Computed values

crystal  space group  case  method  remark  net magnetic moment [μB/atom]
cubic AgCr$_{4}$HgSe$_{8}$  F$\bar{4}$3m, #216  spin arrangement: tetrahedral  r2SCAN meta-GGA  -  0.00
HfTa2VS8  P2/m  -  HSE06+D3(BJ)  -  0.15
cubic AlMn  Pm$\bar{3}$m, #221  +0.8% biaxial strain parallel to (001)  DFT (PBEsol)  -  0.93
trigonal Co$_{3}$Cu$_{4}$Ta$_{3}$  P3m1, #156  -  optPBE-vdW  -  0.44
rhombohedral MnSnZn$_{4}$  R3m, #160  -  r2SCAN meta-GGA  doubtful  0.00
tetragonal As$_{2}$CaMn  I4/mmm, #139  under 1.5 GPa  r2SCAN meta-GGA  -  0.00
TiTaCo3Ni  R3m  -  r2SCAN meta-GGA  doubtful  0.48
monoclinic AlCoFe$_{2}$Sc$_{2}$  C2/m, #12  -2% biaxial strain parallel to (100)  DFT (PBEsol)  -  0.53